Compound & Functional & Remark & Result \\
\hline
crystalline Ti3ZrN4/HfSiO4 stack, with 4.5 O/nm² at the interface & DFT (r2SCAN) & a learned potential made the glass; this method failed its lab check & effective metal work function 5.033 eV \\
I4/mmm Pt2Si(112) on F-43m ZnSe(110) & r2SCAN+rVV10 & this method failed a lab check: work of separation & ideal work of separation (W_sep) 1.16 J/m^2 \\
Ga2AsP(110) with a Ni2B overlayer & r2SCAN with HSE06 band edges & this method failed its lab check & electron Schottky barrier 1.02 eV; hole Schottky barrier 0.78 eV \\
ScAuSn(100) [F-43m]/Ca4P2O(001) [I4/mmm] junction & r2SCAN+rVV10 & - & ideal work of separation (W_sep) 1.58 J/m^2; minimum interfacial distance 2.81 Å; interface dipole 2.08 eV \\
ErMg(100) [Pm-3m]/Ga2AsP(100) [P-4m2] [zincblende (110)] junction & r2SCAN+rVV10 & this method failed a lab check: work of separation & ideal work of separation (W_sep) 2.65 J/m^2 \\
amorphous Si0.9Mg0.1O1.9 on 4H-SiC & dielectric-dependent PBE0 & a learned potential made the glass & theoretical insulator bandgap E_g 8.869 eV \\
GeMgO3/GaN stack & r2SCAN with hybrid band edges & a learned potential made the glass & valence band offset (barrier for holes) 1.457 eV \\
BaMg2As2(0001) [P-3m1]/GaN(11-20) [P6_3mc] junction & r2SCAN+rVV10 & - & ideal work of separation (W_sep) 1.57 J/m^2; minimum interfacial distance 2.00 Å; interface dipole -1.60 eV \\